[HSE06] V2Mo2Ge3Si5 (Amm2), Fe(V) defect (next to 3 Ge and 7 Si), 1 in 6: N(E) within ~0.4 eV of EF = 0.243 states/eV per atom
[r²SCAN+rVV10] (110)-oriented TaMnCo2 surface (Fm-3m), 8.3 Å film: N(E) within ~0.2 eV of EF = 0.643 states/eV per atom, spin polarisation near the Fermi level = -13.46 %, maximum spin magnetic moment on a single atom = 3.875 Bohr magnetons
[PBEsol] NaVO2F2 (P21), Ti substituting for V, 1 in 4: substitution energy E_sub = 0.52 eV
[PBEsol] (100)-oriented Hf5C4N surface (C2/m), 9.4 Å film: work function = 4.04 eV
[PBEsol] TiCr6P4 (P-6m2), H(i)^{0} defect, 33-atom cell: N(E) within ~0.4 eV of EF = 0.972 states/eV per atom, spin polarisation near the Fermi level = -1.58 %, maximum spin magnetic moment on a single atom = 0.739 Bohr magnetons
[HSE06] BaSr3Ni2O8 (Amm2): calculated E_gap = 0.00 eV
[PBEsol] PtNi5Sn2 (I4/mmm), Pb substituting for Sn, 1 in 8: N(E) within ~0.4 eV of EF = 0.750 states/eV per atom
[r2SCAN] V4W3Cr (P4/mmm), Cr(V)^{0} defect (8-fold site), 32-atom cell: N(E) within ~0.4 eV of EF = 0.860 states/eV per atom
[HSE06] Cs4ZnAs2 (R-3m), (11-20) surface, 12.3 Å film: CBM depth below vacuum = 1.59 eV
[r²SCAN+rVV10] Sc4Ni5Zn (P4/mmm): N(E) within ~0.4 eV of EF = 0.607 states/eV per atom
[r2SCAN] WSi7C8 (Pm), N substituting for C (site 2 of 8), 1 in 16: lattice parameter along the a axis = 5.408 Å, unit cell dimension b = 3.059 Å, unit-cell parameter c = 10.30 Å, ⟨dNN⟩ (dopant site, 4-fold coordination) = 1.930 Å, per-atom volume change ΔV/V0 = -0.634 %
[r2SCAN] Sn4Si4C5Ge3 (P1), V(Si)^{0} defect (site 1 of 4), 32-atom cell: N(E) within ~0.4 eV of EF = 0.142 states/eV per atom
[r2SCAN] Mg2HgZnS4 (I-42m): bulk modulus = 64 GPa
[PBEsol] IrCo5 (P-62m), Mn(Co) defect (next to 9 Co and 3 Ir), 1 in 30 (remark: doubtful): N(E) within ~0.4 eV of EF = 1.210 states/eV per atom, spin polarisation near the Fermi level = -10.70 %, net spin magnetic moment per cell = 43.27 Bohr magnetons, maximum spin magnetic moment on a single atom = 2.129 Bohr magnetons
[PET-MAD-S 1.6 (machine-learned potential)] Sn3Ge2S2Se8 (P-3m1), Bi(S) defect, 1 in 6 (remark: doubtful: it includes the strain energy of another functional's geometry): substitution energy E_sub = 2.94 eV
[HISS] dihafnium sulfide (P63/mmc): N(E) within ~0.4 eV of EF = 0.313 states/eV per atom
[PBEsol] Ti6Al2P (P-62m), V(Ti)^{0} defect (13-fold site), 54-atom cell: N(E) within ~0.4 eV of EF = 1.000 states/eV per atom
[LDA] La6Sb2AsTe3 (P-1): N(E) within ~0.4 eV of EF = 0.398 states/eV per atom
[r2SCAN] (111)-oriented dicesium uranium hexabromide surface (Fm-3m), 19.1 Å film (remark: doubtful: the run may have ended in a false, metastable or unconverged electronic or spin state): maximum spin magnetic moment on a single atom = 0.040 Bohr magnetons
[HSE06] HfTiInAl (P4mm), neutral In vacancy, 32-atom cell: N(E) within ~0.4 eV of EF = 0.566 states/eV per atom
[r²SCAN+rVV10] Nb2Sn2TeS5Se2 (Cm): D_calc = 4.950 g/cm^3, mean NN distance = 2.515 Å, lattice parameter along the a axis = 12.10 Å, unit cell dimension b = 7.246 Å, unit-cell parameter c = 8.947 Å, β (conventional cell) = 132.0 deg
[LAK] TaNbMoP3 (P3m1): N(E) within ~0.4 eV of EF = 0.340 states/eV per atom
[HSE06] Zn3P2O8 (P-1): harmonic mean of the directional hole effective masses = 1.670 m_0, median optical transition energy E_med = 13.64 eV
[HSE06] Na2SVO4F3 (P-1) (remark: doubtful): calculated largest energy gap near the Fermi level = 3.321 eV
[r2SCAN] (11-20)-oriented VMo2C2 surface (R-3m), 8.9 Å film: mean NN distance = 2.025 Å, separation of the film's two opposite outermost atomic planes = 7.598 Å, minimum atomic pair distance r_min = 1.944 Å
[HSE06] TiRuSi (Pnma): N(E) within ~0.4 eV of EF = 0.190 states/eV per atom
[HSE06] AlVO4 (P2/c), neutral O vacancy (next to 1 Al and 2 V), 24-atom cell: avg. 1NN radial relaxation around the defect (+ outward, − inward) = 0.182 Å, largest host-atom relaxation distance = 0.234 Å
[PBEsol] SrTiSn3 (P63/mmc): volume = 25.7 Å³/atom
[r²SCAN+SOC] Ca2HfTaN4 (P2/m), P(N) defect (next to 3 Ca, 2 Hf and 1 Ta), 1 in 16: N(E) within ~0.4 eV of EF = 0.206 states/eV per atom
[HSE06+D3] ZrSSe (Pmn21): volume = 25.0 Å³/atom
[PBEsol] Ti12Al3CdP2 (P-6): N(E) within ~0.4 eV of EF = 1.058 states/eV per atom, excess enthalpy over a mechanical mixture of P-62m Ti6Cd2P and P-62m Ti6Al2P = 4.120 meV atom⁻¹
[HISS] TeAsCl (P63mc): me* = 0.22 m_0